## elementary step H₂O₂_ad → 2 OH_ad on Ir(111) with a Cl precoverage of 7.8 × 10¹⁴ atoms/cm², 1.03 nm² surface supercell
rev-vdW-DF2 results
remark: not checked against measurements; the layer rearranges into a higher form than its reference, and a lower one may exist; the search may have missed a lower arrangement of the layer
energy of reaction with all species adsorbed separately: -1.87 eV

## surface step Al(acac)(CH₃)₂* → Al(acac)(CH₃)* + CH₃* over Rh(100), acac: acetylacetonate
RPBE//rev-vdW-DF2 results
remark: this method puts whole depositions too far uphill
energy of reaction with all species adsorbed separately: -0.58 eV